B3LYP-D4/C-PCM run on fifth transition state in the aqueous cleavage of the Ge-N bond of GeF3-NHGe(OH)3 (a cluster model of the oxidised surface of a nitride of Ge) by HF2⁻, 3 further explicit waters, etchant at 1 mol/L, associative path; at this point: 2 H transfers finished: Ge-N distance (bond to the leaving group) = 2.023 Å, magnitude of the imaginary frequency = 662 cm-1